DFT results

La3Rh4Ge4 (Immm), (107) surface; r2SCAN; vacuum work function: 3.72 eV
(211)-oriented MoNb₃ surface (Fm3̄m); r2SCAN; vacuum work function: 3.80 eV
(101̄4)-oriented ZrCaP₂ surface (R3̄m); r2SCAN; vacuum work function: 4.17 eV
Ni5Al3 (Cmmm), (110) surface, no spin; r2SCAN; vacuum work function: 4.65 eV
(213̄0)-oriented Cu₂Ni₃La surface (P6/mmm), spin-unpolarized; r2SCAN; vacuum work function: 3.51 eV
(130)-oriented TlZr₃S surface (Cmcm); r2SCAN+rVV10; vacuum work function: 3.93 eV
(101̄3)-oriented Pd₅Ca surface (P6/mmm); r2SCAN; vacuum work function: 4.39 eV
Zr5Sn3S (P63/mcm), (10-11) surface; r2SCAN; vacuum work function: 3.64 eV
(101̄0)-oriented Al₄Ti₈CN₃ surface (P3̄m1); r2SCAN; vacuum work function: 4.00 eV
(210)-oriented SnAu₂Sc₂ surface (P4/mbm); r2SCAN; vacuum work function: 4.32 eV
(312̄)-oriented Ti₃Hf₂C₄ surface (C2/m); r2SCAN; vacuum work function: 3.62 eV
(213̄0)-oriented NbBaS₃ surface (P6₃/mmc); r2SCAN+rVV10; vacuum work function: 4.00 eV
(111)-oriented tetragonal Fe₂B surface (I4/mcm); RPBE; vacuum work function: 4.23 eV; vs measured: Fe2B (I4/mcm): work function = 3.3 eV
(0001)-oriented Ir₃NiPr₂ surface (R3̄m), spin-unpolarized; r2SCAN; vacuum work function: 2.69 eV
TaRhP (Pnma), (112) surface; r2SCAN; vacuum work function: 4.67 eV
(221)-oriented Hf₃ScO surface (Pm3̄m); r2SCAN; vacuum work function: 3.67 eV